Compound; Symmetry; System; Method; Result
In14CrGe6S28; P-1, #2; -; r2SCANh; "calculated density 4.51 g cm⁻³; energy relative to competing phases 91 meV per atom"
Re3B4(10-11) surface; P63/mmc, #194; -; r2SCAN; surface formation energy 2.8 J m⁻²
BaTa6Re4As4; P4/mmm, #123; -; r2SCAN+rVV10; average volume per atom 19 Å³/atom
Lu9V6C14; C2/m, #12; -; r2SCAN; average volume per atom 12 Å³/atom
Sr3IrO6; P21/c, #14; -; HSE06; calculated band gap 1.9 eV
Ga6SnO10F2(201) surface; C2/m, #12; -; band alignment in G0W0 (on r2SCAN's bands); "quasiparticle ionisation energy (IE) from G_0W_0 10.05 eV; one-shot GW electron affinity at the most stable facet 5.53 eV"
indium disilicate; C2/m, #12; neutral O monovacancy; r2SCAN; vacancy-induced Δμ_tot 0.00 μB
Mg12TeS11(001) surface; P21/m, #11; -; r2SCAN; surface formation energy 0.3 J m⁻²
Pt2GaSi; Pmn21, #31; -; r2SCAN; "shear modulus of elasticity 69 GPa; Young's modulus E 184 GPa"
Co5Ga(310) surface; C2/m, #12; -; r2SCAN; surface formation energy 2.0 J m⁻²
Ta2NiPt3; Pmm2, #25; -; r2SCAN; bulk modulus K 262 GPa
Ti4VN5; C2/m, #12; -; PBEsol; "calculated density 5.69 g cm⁻³; energy relative to competing phases 39 meV per atom; total DOS at the Fermi energy 0.45 per eV per atom"
CsAl2SbTe2; P-4m2; -; evGW0 from r2SCAN; E_g^dir (evGW₀) 2.43 eV
Na15W4O20; P-1, #2; -; r2SCANh; calculated band gap 2.1 eV
Zr5InB8Bi; P3m1, #156; -; r2SCAN+rVV10; "calculated density 7.25 g cm⁻³; energy relative to competing phases 54 meV per atom; atomization energy per atom 6.60 eV per atom; total DOS at the Fermi energy 0.13 per eV per atom"
SrNi2In3; P6/mmm, #191; -; r2SCAN; magnetization M 0.0 μB per atom